Computed values

DFT (PBEsol) gives a (100) slab of tetragonal TaYGe (space group P4/nmm) (10.0 Å thick film) a surface energy σ of 1.98 J m-2.
r2SCAN+D3(BJ) gives tetragonal Zn2Cu2La (space group I4/mmm) a near-Fermi-level density of states (DOS, window half-width ≈ 0.4 eV) of 0.622 states/eV per atom.
DFT (PBEsol) gives a (11-20) slab of hexagonal Al2AuAgO4 (space group P-6m2) (4.3 Å thick film) an electron affinity (EA) of 3.88 eV.
HSE06 hybrid DFT gives orthorhombic Li2K4AsSb (space group Amm2) a V/N of 33.1 Å^3/atom.
DFT-LDA gives a film with its surfaces parallel to the (010) planes of SnAg5Au6 (~9 Å thick ({11-20} of the parent hexagonal lattice), outermost Ag replaced by Cu) a near-Fermi-level density of states (DOS, window half-width ≈ 0.2 eV) of 0.284 states/eV per atom.
DFT (PBEsol) gives LaPdRh3Hg (space group R3m) a V/N of 17.6 Å^3/atom.
r2SCAN meta-GGA gives a (11-20) slab of trigonal ZnIr3Sc2 (space group P-3m1) (13.3 Å thick film) a near-Fermi-level density of states (DOS, window half-width ≈ 0.2 eV) of 0.507 states/eV per atom.
HSE06 hybrid DFT predicts that a neutral aluminum vacancy defect (6-fold site) in trigonal Al5PdY3 (space group P31m) (27 atoms per supercell) has a near-Fermi-level density of states (DOS, window half-width ≈ 0.4 eV) of 0.316 states/eV per atom.
rVV10 predicts that NbMoSe4 (space group Pmma) has a formation energy per atom of -0.68 eV per atom.
DFT (PBEsol) predicts that a bismuth atom occupying a tantalum lattice site in trirutile-type Ta2NiO6 (1 out of 8) has a M_tot per cell of 8 μ_B and a largest atomic spin magnetic moment of 1.560 μ_B.
r2SCAN+SOC predicts that a (010) slab of monoclinic InSrClBr2 (space group P21/m) (7.1 Å thick film) has an ionisation energy of 5.65 eV.
r2SCAN meta-GGA predicts that an oxygen atom occupying a nitrogen lattice site (site 1 of 4) in rhombohedral Ti5Hf2N7 (space group R-3m) (14.3% O-doped) has a near-Fermi-level density of states (DOS, window half-width ≈ 0.4 eV) of 0.389 states/eV per atom.
DFT-LDA gives triclinic Sc6Te5BrS6 (space group P-1) (long dopant–dopant distance) (remark: doubtful: it includes the strain energy of another functional's geometry) a pair binding energy (negative = bound) of 0.131 eV.
HSE06 hybrid DFT gives an indium atom occupying a silicon lattice site in monoclinic LaKSiSe4 (space group P21) (1 out of 4) a ΔE_sub of 1.69 eV.
DFT (PBEsol) gives a tin atom occupying an aluminum lattice site (site 1 of 3) in tetragonal Al4Cu3PdLa2 (space group P-4m2) (1 out of 16) a near-Fermi-level density of states (DOS, window half-width ≈ 0.4 eV) of 0.640 states/eV per atom.
r2SCAN meta-GGA predicts that a tellurium atom occupying a polonium lattice site in monoclinic MgSr2PoO6 (space group C2/m) (1 out of 4) has a calculated largest energy gap near the Fermi level of 1.902 eV and a calculated electronic gap between occupied and empty levels of 1.902 eV.
TM predicts that a (010) slab of orthorhombic NiCo4 (space group Immm) (3.5 Å thick film) has a near-Fermi-level density of states (DOS, window half-width ≈ 0.2 eV) of 1.024 states/eV per atom, a near-EF spin polarization of -69.25 % and a largest atomic spin magnetic moment of 1.846 μ_B.
HSE06 hybrid DFT predicts that a neutral germanium self-interstitial in monoclinic Fr2GeAs2 (space group C2/c) (30 atoms per supercell) has a calculated largest energy gap near the Fermi level of 0.932 eV and a calculated electronic gap between occupied and empty levels of 0.932 eV.
DFT (PBEsol) predicts that a (100) slab of orthorhombic Nb2MgS4 (space group Pnnm) (14.3 Å thick film) has a surface energy σ of 1.67 J m-2.
WC gives a (11-20) slab of rhombohedral LaLuO2 (space group R-3m) (5.1 Å thick film) a near-Fermi-level density of states (DOS, window half-width ≈ 0.2 eV) of 0.576 states/eV per atom.
HSEsol gives a (10-10) slab of hexagonal V2ScB6 (space group P6/mmm) (9.1 Å thick film) a workfunction of 5.53 eV.
PET-OMat-S (machine-learned potential) predicts that a (100) slab of K2NiF4-type Ca2SiO4 (3.6 Å thick film) has a surface energy σ of 0.87 J m-2.
HSE06 hybrid DFT predicts that a (001) slab of orthorhombic SrRbCl3 (space group Pnma) (11.4 Å thick film) has an electron affinity (EA) of 1.79 eV.
r2SCAN meta-GGA predicts that a tantalum atom occupying a calcium lattice site in triclinic CaGe2O5 (1 out of 4) has a M_tot per cell of 1 μ_B and a largest atomic spin magnetic moment of 0.136 μ_B.